Q: What does r2SCAN+rVV10 give for cubic silver(100) grown on cubic tetracalcium trialuminate (100)?
A: The shortest distance across is 2.32 Å and the interface dipole is 2.19 eV.

Task: estimate the r2SCAN+rVV10 result for cubic PrMg2(100) grown on cubic strontium sulfide (100).
Answer: shortest distance across 2.46 Å and interface dipole 1.28 eV

Task: estimate the r2SCAN+rVV10 result for P42/mnm RuO2(110) on Fm-3m Li2Te(110).
Answer: shortest distance across 1.91 Å and interface dipole 0.372 eV

Q: What does r2SCAN+rVV10 give for orthorhombic chrome carbide (001) grown on tetragonal tin dioxide (100)?
A: The shortest distance across is 1.66 Å and the interface dipole is -1.33 eV.